Relaxed structures from a DFT study of a Ga vacancy near the interface of SiO2 on the polar faces of Al0.25Ga0.75N

They can include metastable forms and reference structures, such as a clean host or a free molecule. Learned potentials proposed many of the starting structures, and made any amorphous part.

A periodic cell (Al20Ga58H6N75O73Si33, net moment 3 μB), relaxed in r2SCAN:
265
Lattice="11.4786 0 0 -0.4415 11.4701 0 0.8757 -0.6175 24.9292" pbc="T T T"
N 2.276 8.827 0.424
N 8.471 7.169 0.473
N 4.601 11.054 0.558
N 9.377 4.149 0.662
N 6.218 4.887 0.728
N 3.273 5.706 0.695
N 0.133 6.434 0.672
N 5.403 7.921 0.659
N 7.199 1.897 0.847
N 1.01 3.388 0.826
N 10.729 9.554 0.82
N 7.757 10.313 0.813
N 1.848 0.405 0.85
N 10.348 1.131 0.904
N 4.108 2.694 0.94
Ga 8.006 5.399 1.235
Ga 1.895 7.016 1.231
Ga 10.267 7.7 1.201
Ga 4.077 9.29 1.182
Al 1.027 10.056 1.244
Ga 6.768 0.077 1.325
Ga 3.72 0.842 1.275
Ga 11.128 4.691 1.315
Ga 7.196 8.507 1.285
Al 0.566 1.653 1.434
Ga 8.986 2.387 1.383
Ga 2.76 3.97 1.411
Al 4.995 6.167 1.356
Al 9.457 10.852 1.399
Ga 5.886 3.164 1.484
N 8.006 5.449 3.223
N 1.944 7.004 3.214
N 10.25 7.715 3.179
N 7.135 8.486 3.234
N 4.089 9.228 3.179
N 1.077 9.977 3.178
N 6.748 0.091 3.276
N 3.699 0.85 3.256
N 0.598 1.643 3.297
N 8.945 2.408 3.326
N 2.78 3.996 3.344
N 11.143 4.688 3.262
N 4.979 6.22 3.258
N 9.416 10.801 3.273
N 5.881 3.207 3.395
Ga 1.919 0.311 3.835
Ga 0.14 6.48 3.845
Al 5.398 7.991 3.845
Al 2.366 8.751 3.822
Ga 10.762 9.503 3.802
Ga 10.295 1.128 3.902
Ga 7.182 1.876 3.948
Ga 4.093 2.65 3.926
Ga 1.004 3.435 3.93
Ga 9.364 4.212 3.905
Al 6.29 4.978 3.904
Al 3.235 5.749 3.889
Ga 8.489 7.223 3.868
Ga 7.635 10.277 3.889
Ga 4.547 11.02 3.891
N 2.545 8.59 5.711
N 10.525 9.46 5.712
N 1.955 0.541 5.75
N 10.28 1.135 5.836
N 6.292 4.982 5.801
N 3.206 5.753 5.795
N 0.158 6.453 5.823
N 8.486 7.242 5.821
N 5.398 8.032 5.76
N 7.58 10.322 5.847
N 7.161 1.852 5.885
N 4.091 2.659 5.867
N 0.962 3.463 5.862
N 9.41 4.226 5.853
N 4.576 11.018 5.861
Ga 8.943 2.417 6.445
Ga 2.753 3.958 6.449
Al 11.148 4.708 6.442
Al 1.887 6.96 6.426
Ga 9.375 10.83 6.438
Al 6.734 0.105 6.47
Ga 3.703 0.845 6.488
Ga 0.553 1.65 6.475
Ga 5.87 3.199 6.481
Ga 8.043 5.465 6.505
Ga 4.98 6.257 6.497
Ga 10.272 7.708 6.451
Ga 7.158 8.516 6.483
Al 4.149 9.278 6.458
N 11.151 4.697 8.325
N 1.898 6.978 8.314
N 6.721 0.127 8.361
N 3.652 0.914 8.422
N 0.606 1.619 8.4
N 8.944 2.405 8.363
N 5.836 3.244 8.434
N 2.786 3.94 8.385
N 10.236 7.767 8.377
N 7.105 8.495 8.444
N 4.155 9.25 8.358
N 9.382 10.806 8.354
N 8.001 5.455 8.455
N 5.029 6.262 8.492
N 1.025 10.127 8.696
Al 4.092 2.699 8.948
Ga 0.093 6.489 8.946
Ga 2.353 8.779 8.892
Al 1.927 0.43 9.014
Ga 10.275 1.126 8.974
Ga 7.177 1.923 9.02
Ga 1.002 3.428 9.028
Ga 9.387 4.185 9.013
Ga 3.243 5.708 9.042
Ga 10.7 9.549 8.993
Ga 7.613 10.302 8.99
Ga 4.527 11.06 9.035
Al 6.29 4.965 9.134
Ga 8.478 7.248 9.095
Al 5.395 8.024 9.153
N 4.063 2.744 10.786
N 10.275 1.145 10.875
N 9.409 4.125 10.923
N 0.129 6.523 10.862
N 2.35 8.71 10.888
N 7.647 10.312 10.9
N 1.959 0.467 10.978
N 7.23 1.929 10.968
N 0.969 3.354 10.965
N 3.174 5.748 11.029
N 8.503 7.248 11.032
N 10.701 9.577 11.003
N 4.503 11.045 11.003
N 6.293 4.944 11.094
N 5.329 8.092 11.131
Al 1.847 6.986 11.234
Ga 1.051 10.09 11.162
Ga 6.754 0.129 11.522
Ga 3.775 1.011 11.512
Ga 11.172 4.706 11.512
Ga 9.378 10.86 11.53
Al 0.524 1.595 11.554
Al 8.99 2.392 11.555
Ga 5.797 3.096 11.587
Ga 2.724 3.912 11.661
Ga 8.137 5.421 11.671
Ga 10.287 7.764 11.729
Ga 7.195 8.555 11.672
Al 3.94 9.357 11.718
Ga 4.958 6.237 11.801
O 5.092 1.983 13.038
O 11.703 1.083 13.184
H 2.776 3.771 13.178
O 11.392 5.164 13.249
H 10.505 7.885 13.24
O 3.024 9.674 13.226
O 6.918 -0.114 13.286
O 9.252 2.16 13.252
O 8.7 5.263 13.38
O 7.579 8.914 13.432
O 4.998 6.054 13.625
O 9.105 11.07 13.656
Si 10.279 1.132 13.942
Si 7.54 10.41 14.013
Si 10.093 5.241 14.19
Si 5.237 2.213 14.661
O 6.406 3.362 14.826
O 3.248 7.598 14.794
Si 3.159 9.202 14.783
Si 4.182 6.295 14.998
O 3.757 2.613 15.181
O 10.196 3.998 15.216
O 10.107 6.55 15.18
O 4.582 9.814 15.195
O 3.079 5.126 15.253
O 5.64 0.928 15.535
O 10.595 1.456 15.494
O 7.079 10.516 15.564
O 1.187 3.183 15.686
Si 2.729 3.666 15.845
O 1.951 9.564 15.827
O 7.805 5.529 15.937
Si 5.525 10.873 15.941
Si 11.094 2.937 16.008
Si 7.169 4.013 16.114
O 5.132 6.5 16.338
Si 8.982 6.641 16.32
O 8.67 8.238 16.575
O 10.943 9.668 16.681
O 8.191 2.947 16.779
O 5.99 4.206 17.217
Si 1.013 9.405 17.154
O 3.004 3.725 17.418
Si 9.501 9.375 17.401
O 5.163 10.64 17.481
O 10.682 3.058 17.581
Si 5.651 5.717 17.69
O 8.603 10.697 17.733
O 9.526 6.149 17.767
O 1.104 7.946 17.914
Si 9.139 2.935 18.109
O 1.49 10.544 18.233
O 6.974 6.247 18.521
Si 3.165 4.6 18.746
O 4.428 5.62 18.73
O 9.009 1.565 18.933
O 1.872 5.55 18.941
Si 8.487 5.751 18.948
O 9.936 8.884 18.89
Si 5.49 -0.412 19.026
Si 8.543 0.033 19.075
O 8.641 4.139 19.093
O 4.542 0.903 19.174
Si 1.426 7.07 19.265
O 6.982 0.023 19.406
Si 1.744 -0.361 19.751
O 3.423 3.454 19.844
O 4.531 9.73 19.831
O 2.127 1.198 19.947
O 2.645 7.832 20.009
Si 3.606 1.873 20.097
Si 10.039 9.813 20.225
O 11.26 10.857 20.195
O 8.96 6.482 20.307
O 11.637 6.849 20.279
O 8.747 10.754 20.362
Si 3.319 9.118 20.72
O 2.22 10.301 20.809
Si 10.253 7.098 21.069
O 10.157 8.689 21.359
O 4.317 1.911 21.544
O 5.76 -0.258 22.079
O 3.653 8.664 22.253
Si 5.234 1.155 22.607
O 10.137 6.434 22.582
O 6.157 8.623 23.131
O 5.337 4.165 23.213
O 1.544 7.301 23.214
O 11.482 4.236 23.263
O 2.74 4.696 23.316
O 6.439 1.92 23.384
O 10.167 1.9 23.36
O 8.768 4.096 23.356
O 7.398 6.242 23.371
O 8.189 -0.572 23.537
O 1.533 0.874 23.472
O 4.678 6.591 23.512
O 8.737 8.317 23.533
Si 2.681 8.373 23.532
Ga 6.005 10.358 23.501
Ga 1.17 5.559 23.644
O 10.326 10.342 23.606
O 4.117 0.636 23.746
Ga 7.008 3.709 23.711
Si 8.956 6.731 23.657
O 1.974 9.852 23.659
Ga 11.264 0.588 23.85
Si 10.192 3.446 23.772
Si 4.192 5.061 23.82
Si 6.146 7.221 23.809
Si 2.695 -0.065 24.016
Si 8.849 9.846 23.968
H 1.917 2.763 24.729
H 11.55 9.03 24.728
H 8.032 1.256 24.75
H 5.081 2.13 24.857

A periodic cell (Al20Ga58H6N75O73Si33, charge -1), relaxed in r2SCAN:
265
Lattice="11.4786 0 0 -0.4415 11.4701 0 0.8757 -0.6175 24.9292" pbc="T T T"
N 2.27 8.831 0.415
N 8.468 7.171 0.471
N 4.598 11.054 0.556
N 9.375 4.149 0.656
N 6.216 4.887 0.725
N 3.271 5.705 0.69
N 0.131 6.433 0.666
N 5.401 7.921 0.656
N 1.844 0.4 0.839
N 7.197 1.896 0.844
N 1.008 3.383 0.823
N 10.729 9.555 0.81
N 7.757 10.315 0.805
N 10.346 1.129 0.898
N 4.104 2.691 0.939
Ga 8.006 5.4 1.238
Ga 1.891 7.019 1.236
Ga 10.269 7.704 1.208
Ga 4.07 9.291 1.19
Ga 6.766 0.077 1.329
Ga 3.712 0.839 1.286
Ga 11.127 4.689 1.316
Ga 7.193 8.509 1.289
Al 1.023 10.054 1.266
Al 0.566 1.646 1.439
Ga 8.984 2.385 1.385
Ga 2.756 3.969 1.413
Al 4.991 6.168 1.356
Al 9.459 10.848 1.404
Ga 5.882 3.162 1.485
N 8.002 5.447 3.219
N 1.939 7.002 3.205
N 10.246 7.713 3.172
N 7.131 8.485 3.231
N 4.085 9.229 3.171
N 1.074 9.975 3.175
N 6.748 0.089 3.274
N 3.695 0.848 3.252
N 0.595 1.639 3.295
N 8.942 2.407 3.323
N 2.775 3.995 3.341
N 11.139 4.682 3.258
N 4.974 6.219 3.255
N 9.414 10.8 3.269
N 5.876 3.206 3.393
Ga 0.136 6.479 3.845
Al 5.39 7.992 3.846
Ga 10.763 9.501 3.849
Ga 1.916 0.303 3.881
Ga 10.294 1.124 3.905
Ga 7.179 1.874 3.949
Ga 4.085 2.645 3.929
Ga 1 3.427 3.932
Ga 9.361 4.21 3.905
Al 6.285 4.978 3.905
Al 3.226 5.752 3.891
Ga 8.489 7.225 3.868
Al 2.361 8.75 3.865
Ga 7.638 10.275 3.894
Ga 4.542 11.018 3.891
N 2.53 8.597 5.707
N 10.555 9.46 5.723
N 1.95 0.51 5.763
N 10.277 1.13 5.834
N 6.286 4.98 5.798
N 3.2 5.742 5.793
N 0.152 6.446 5.815
N 8.472 7.233 5.818
N 5.403 8.031 5.757
N 7.574 10.321 5.846
N 7.159 1.851 5.883
N 4.09 2.665 5.866
N 0.957 3.462 5.861
N 9.404 4.22 5.851
N 4.574 11.019 5.854
Ga 8.947 2.407 6.444
Ga 2.745 3.954 6.446
Al 11.142 4.709 6.439
Al 1.889 6.998 6.4
Ga 10.276 7.74 6.425
Al 4.105 9.267 6.43
Ga 9.408 10.799 6.419
Al 6.726 0.103 6.466
Ga 3.666 0.832 6.47
Ga 0.573 1.614 6.458
Ga 5.867 3.196 6.479
Ga 8.039 5.462 6.502
Ga 4.97 6.259 6.488
Ga 7.156 8.518 6.477
N 11.141 4.697 8.322
N 1.89 6.978 8.301
N 4.147 9.251 8.343
N 9.369 10.81 8.343
N 6.711 0.129 8.357
N 3.644 0.916 8.415
N 0.595 1.622 8.391
N 8.937 2.405 8.363
N 5.83 3.244 8.433
N 2.778 3.938 8.383
N 10.222 7.76 8.362
N 7.1 8.495 8.439
N 7.992 5.451 8.452
N 5.022 6.261 8.486
N 1.01 10.129 8.845
Al 4.086 2.697 8.941
Ga 0.086 6.493 8.93
Ga 2.347 8.778 8.878
Al 1.917 0.439 9.009
Ga 10.271 1.124 8.966
Ga 7.169 1.921 9.015
Ga 0.992 3.427 9.018
Ga 9.379 4.185 9.01
Ga 3.231 5.71 9.029
Ga 10.673 9.541 8.978
Ga 7.604 10.304 8.979
Ga 4.515 11.057 9.018
Al 6.281 4.966 9.129
Ga 8.472 7.246 9.086
Al 5.386 8.027 9.139
N 4.061 2.741 10.784
N 10.268 1.146 10.873
N 9.401 4.126 10.923
N 0.123 6.526 10.851
N 2.358 8.7 10.894
N 7.629 10.316 10.892
N 1.945 0.491 10.98
N 7.223 1.927 10.963
N 0.96 3.362 10.958
N 3.168 5.744 11.023
N 8.494 7.242 11.027
N 10.657 9.563 10.995
Ga 1.024 10.088 10.997
N 4.49 11.043 10.995
N 6.285 4.943 11.093
N 5.329 8.091 11.119
Al 1.843 6.988 11.221
Ga 6.737 0.129 11.515
Ga 3.745 1.001 11.475
Al 8.981 2.391 11.548
Ga 11.167 4.714 11.498
Ga 9.367 10.857 11.511
Al 0.519 1.603 11.553
Ga 5.792 3.095 11.583
Ga 2.718 3.91 11.65
Ga 8.129 5.423 11.669
Ga 10.278 7.77 11.721
Ga 7.19 8.555 11.658
Al 3.936 9.349 11.714
Ga 4.949 6.243 11.787
O 5.117 2.012 13.049
O 11.69 1.133 13.194
H 2.77 3.766 13.17
O 11.382 5.16 13.244
H 10.492 7.853 13.236
O 6.903 -0.125 13.282
O 9.223 2.168 13.254
O 3.098 9.635 13.256
O 8.688 5.267 13.387
O 7.585 8.915 13.422
O 4.99 6.091 13.62
O 9.1 11.082 13.652
Si 10.262 1.148 13.936
Si 7.543 10.411 13.998
Si 10.086 5.244 14.184
Si 5.252 2.216 14.666
Si 3.182 9.192 14.812
O 6.408 3.375 14.859
O 3.249 7.59 14.886
Si 4.194 6.29 15.008
O 3.767 2.593 15.199
O 10.201 4.007 15.222
O 3.1 5.108 15.244
O 10.107 6.551 15.183
O 4.589 9.806 15.272
O 5.664 0.93 15.538
O 10.578 1.463 15.494
O 7.101 10.517 15.557
O 1.194 3.177 15.688
Si 2.739 3.655 15.842
O 1.945 9.577 15.824
Si 11.098 2.937 16.003
O 7.817 5.522 15.965
Si 5.556 10.881 15.956
Si 7.182 4.005 16.143
O 5.161 6.466 16.343
Si 8.992 6.641 16.331
O 8.672 8.236 16.591
O 10.937 9.683 16.694
O 8.209 2.935 16.795
Si 1.012 9.416 17.15
O 6.02 4.189 17.265
O 3.011 3.732 17.418
Si 9.497 9.381 17.414
O 5.245 10.672 17.511
O 10.701 3.058 17.582
Si 5.671 5.707 17.707
O 9.545 6.154 17.778
O 8.588 10.694 17.759
O 1.1 7.958 17.915
Si 9.163 2.932 18.12
O 1.497 10.555 18.228
O 6.99 6.246 18.54
Si 3.173 4.607 18.745
O 4.44 5.624 18.74
O 1.883 5.562 18.932
O 9.939 8.887 18.901
O 9.04 1.565 18.951
Si 8.507 5.753 18.958
Si 5.518 -0.395 19.051
Si 8.553 0.04 19.106
O 8.666 4.139 19.102
O 4.551 0.909 19.175
Si 1.435 7.08 19.262
O 6.999 0.056 19.469
Si 1.756 -0.354 19.747
O 3.426 3.461 19.843
O 4.549 9.737 19.834
O 2.134 1.206 19.941
O 2.657 7.845 19.997
Si 3.614 1.88 20.098
Si 10.056 9.815 20.236
O 11.274 10.861 20.192
O 8.978 6.485 20.316
O 11.651 6.847 20.282
O 8.765 10.755 20.385
Si 3.333 9.125 20.721
O 2.237 10.312 20.8
Si 10.272 7.098 21.081
O 10.188 8.689 21.366
O 4.327 1.917 21.54
O 5.749 -0.264 22.088
O 3.656 8.659 22.25
Si 5.233 1.155 22.611
O 10.145 6.436 22.591
O 6.159 8.622 23.125
O 5.337 4.162 23.21
O 1.546 7.301 23.203
O 10.171 1.902 23.349
O 8.766 4.091 23.346
O 11.48 4.238 23.254
O 2.741 4.699 23.305
O 6.443 1.919 23.378
O 7.402 6.246 23.368
O 8.184 -0.573 23.529
O 1.53 0.873 23.46
O 4.683 6.588 23.504
O 8.742 8.322 23.521
Si 2.678 8.377 23.532
Ga 5.999 10.355 23.513
Ga 1.171 5.559 23.648
O 1.976 9.859 23.63
O 10.319 10.35 23.588
O 4.108 0.649 23.742
Ga 7.008 3.708 23.716
Si 8.957 6.738 23.662
Si 10.192 3.447 23.769
Si 4.192 5.061 23.819
Si 6.146 7.222 23.81
Ga 11.264 0.591 23.853
Si 2.69 -0.064 24.012
Si 8.847 9.85 23.965
H 8.029 1.254 24.747
H 1.914 2.755 24.727
H 11.555 9.03 24.718
H 5.072 2.126 24.856

A periodic cell (Al20Ga58H6N75O73Si33, charge +1, net moment 4 μB), relaxed in r2SCAN:
265
Lattice="11.4786 0 0 -0.4415 11.4701 0 0.8757 -0.6175 24.9292" pbc="T T T"
N 2.3 8.818 0.434
N 8.49 7.157 0.476
N 4.626 11.051 0.566
N 9.401 4.141 0.676
N 6.238 4.879 0.738
N 3.295 5.698 0.707
N 0.155 6.427 0.686
N 5.422 7.915 0.67
N 1.033 3.382 0.838
N 10.75 9.546 0.836
N 7.779 10.31 0.831
N 1.878 0.403 0.86
N 10.371 1.123 0.916
N 7.223 1.89 0.86
N 4.133 2.684 0.942
Ga 8.028 5.39 1.239
Ga 1.918 7.008 1.235
Ga 10.287 7.69 1.203
Ga 4.102 9.287 1.182
Al 1.052 10.051 1.239
Ga 6.791 0.071 1.334
Ga 3.749 0.835 1.28
Ga 11.151 4.684 1.325
Ga 7.219 8.499 1.288
Al 0.589 1.646 1.438
Ga 9.011 2.379 1.394
Ga 2.785 3.959 1.414
Al 5.018 6.16 1.361
Al 9.479 10.846 1.41
Ga 5.909 3.157 1.49
N 8.035 5.44 3.236
N 1.971 6.993 3.227
N 10.276 7.705 3.19
N 7.165 8.477 3.247
N 4.119 9.222 3.19
N 1.105 9.968 3.19
N 6.776 0.081 3.293
N 3.729 0.842 3.268
N 0.624 1.635 3.308
N 8.975 2.397 3.344
N 11.17 4.679 3.277
N 5.006 6.212 3.269
N 9.444 10.793 3.289
N 5.908 3.197 3.407
N 2.807 3.984 3.354
Ga 1.948 0.307 3.826
Al 5.429 7.982 3.847
Al 2.398 8.739 3.812
Ga 10.786 9.492 3.799
Ga 10.324 1.118 3.917
Ga 4.122 2.641 3.932
Ga 1.031 3.426 3.937
Ga 9.391 4.202 3.914
Al 6.319 4.969 3.909
Al 3.263 5.737 3.891
Ga 0.165 6.471 3.852
Ga 8.517 7.213 3.876
Ga 7.663 10.268 3.9
Ga 4.576 11.013 3.899
Ga 7.21 1.867 3.957
N 2.591 8.566 5.715
N 10.543 9.444 5.719
N 1.993 0.552 5.751
N 6.325 4.972 5.81
N 3.239 5.742 5.802
N 0.184 6.445 5.841
N 8.52 7.236 5.841
N 5.431 8.021 5.77
N 10.317 1.118 5.862
N 7.194 1.84 5.9
N 4.121 2.647 5.881
N 0.992 3.452 5.876
N 9.441 4.214 5.869
N 7.615 10.313 5.869
N 4.608 11.011 5.879
Al 1.916 6.932 6.432
Al 6.77 0.097 6.486
Ga 3.74 0.838 6.507
Ga 0.585 1.646 6.499
Ga 8.976 2.405 6.458
Ga 5.906 3.189 6.487
Ga 2.783 3.946 6.456
Al 11.176 4.696 6.453
Ga 8.076 5.454 6.516
Ga 5.014 6.245 6.499
Ga 10.302 7.698 6.479
Ga 7.191 8.507 6.497
Al 4.199 9.271 6.468
Ga 9.406 10.817 6.467
N 11.184 4.68 8.339
N 1.926 6.965 8.32
N 6.761 0.115 8.385
N 3.68 0.897 8.448
N 0.651 1.589 8.433
N 8.983 2.388 8.379
N 5.871 3.235 8.442
N 2.813 3.925 8.393
N 10.279 7.774 8.416
N 4.188 9.246 8.37
N 9.438 10.782 8.395
N 8.038 5.449 8.469
N 5.062 6.255 8.497
N 7.139 8.489 8.463
N 1.065 10.117 8.701
Ga 2.403 8.747 8.909
Ga 10.311 1.113 9.002
Ga 7.212 1.917 9.033
Al 4.127 2.692 8.953
Ga 1.033 3.413 9.049
Ga 9.418 4.171 9.026
Ga 3.28 5.691 9.04
Ga 0.122 6.47 8.961
Ga 7.654 10.29 9.017
Al 1.977 0.44 9.116
Al 6.323 4.958 9.137
Ga 8.511 7.241 9.113
Ga 10.738 9.537 9.101
Ga 4.566 11.056 9.056
Al 5.43 8.012 9.16
N 4.093 2.743 10.786
N 10.307 1.129 10.901
N 9.437 4.112 10.935
N 0.158 6.503 10.879
N 2.37 8.696 10.856
N 7.703 10.3 10.931
N 7.258 1.926 10.983
N 0.993 3.324 10.992
N 3.204 5.734 11.022
N 4.537 11.038 11.034
N 2.011 0.429 11.054
N 6.319 4.944 11.096
N 8.54 7.252 11.052
N 5.348 8.088 11.148
N 10.83 9.59 11.11
Al 1.878 6.965 11.216
Ga 6.802 0.122 11.535
Ga 11.197 4.684 11.535
Ga 3.832 1.031 11.576
Al 0.552 1.562 11.6
Al 9.022 2.381 11.574
Ga 5.826 3.097 11.585
Ga 1.195 10.073 11.599
Ga 9.432 10.848 11.585
Ga 2.754 3.905 11.661
Ga 8.162 5.415 11.668
Ga 7.222 8.549 11.698
Al 3.952 9.349 11.67
Ga 4.979 6.224 11.809
Ga 10.33 7.743 11.755
O 5.052 1.961 13.032
O 2.659 9.764 13.104
O 11.707 0.968 13.208
H 2.794 3.789 13.179
O 6.946 -0.058 13.303
O 9.301 2.139 13.265
O 11.391 5.165 13.267
H 10.534 7.879 13.272
O 8.697 5.258 13.377
O 7.53 8.918 13.464
O 4.981 6.026 13.628
O 9.086 11.042 13.744
Si 10.287 1.093 13.986
Si 7.496 10.41 14.058
Si 10.082 5.246 14.198
Si 5.19 2.269 14.65
O 3.257 7.695 14.574
Si 2.996 9.279 14.679
O 6.371 3.408 14.751
O 4.394 10.038 14.89
Si 4.122 6.361 14.956
O 3.715 2.719 15.136
O 10.154 4.005 15.221
O 2.98 5.232 15.239
O 10.088 6.564 15.172
O 10.608 1.464 15.521
O 5.596 1.013 15.564
O 6.909 10.474 15.574
O 1.142 3.237 15.69
Si 2.676 3.75 15.826
O 1.891 9.545 15.824
O 7.74 5.599 15.871
Si 5.358 10.911 15.858
Si 11.057 2.962 16.029
Si 7.106 4.085 16.048
O 5.017 6.609 16.322
Si 8.932 6.677 16.284
O 8.628 8.276 16.513
O 10.921 9.654 16.636
O 8.118 3.022 16.729
O 5.897 4.29 17.112
Si 0.963 9.389 17.167
Si 9.472 9.398 17.345
O 4.848 10.558 17.339
O 2.971 3.78 17.391
O 10.602 3.082 17.589
Si 5.564 5.782 17.649
O 8.621 10.755 17.617
O 9.446 6.18 17.737
O 1.068 7.925 17.9
Si 9.041 2.978 18.076
O 1.428 10.527 18.246
O 6.897 6.296 18.47
Si 3.119 4.61 18.749
O 4.368 5.648 18.716
O 9.876 8.914 18.843
Si 5.356 -0.461 18.894
Si 8.464 0.041 18.946
O 8.855 1.596 18.869
Si 8.402 5.789 18.916
O 1.809 5.533 18.972
O 6.889 -0.084 19.136
O 4.48 0.893 19.109
O 8.54 4.175 19.063
Si 1.366 7.06 19.267
Si 1.677 -0.372 19.768
O 3.392 3.437 19.813
O 4.437 9.724 19.781
O 2.092 1.179 19.964
O 2.585 7.812 20.016
Si 3.576 1.855 20.073
Si 9.943 9.843 20.182
O 11.182 10.872 20.192
O 8.877 6.507 20.279
O 11.556 6.888 20.255
O 8.646 10.786 20.258
Si 3.258 9.106 20.709
O 2.14 10.271 20.823
Si 10.169 7.126 21.041
O 10.027 8.718 21.321
O 4.33 1.886 21.502
O 5.795 -0.262 22.057
O 3.644 8.66 22.233
O 10.101 6.445 22.547
Si 5.249 1.147 22.579
O 6.148 8.623 23.145
O 5.353 4.167 23.217
O 1.555 7.296 23.229
O 11.482 4.254 23.27
O 2.753 4.681 23.332
O 6.445 1.918 23.368
O 10.19 1.896 23.374
O 8.782 4.095 23.376
O 7.396 6.234 23.379
O 8.213 -0.575 23.549
O 1.551 0.866 23.488
O 4.677 6.592 23.526
Si 2.7 8.362 23.533
Ga 6.027 10.364 23.492
O 8.73 8.308 23.566
O 10.348 10.327 23.623
O 4.139 0.623 23.727
Ga 7.021 3.7 23.71
Ga 1.189 5.554 23.652
Si 8.954 6.72 23.659
O 1.996 9.841 23.686
Si 10.209 3.443 23.783
Si 4.206 5.056 23.829
Si 6.15 7.219 23.817
Ga 11.282 0.578 23.857
Si 2.719 -0.071 24.021
Si 8.867 9.838 23.984
H 1.938 2.756 24.741
H 11.568 9.025 24.744
H 8.062 1.248 24.763
H 5.108 2.114 24.857
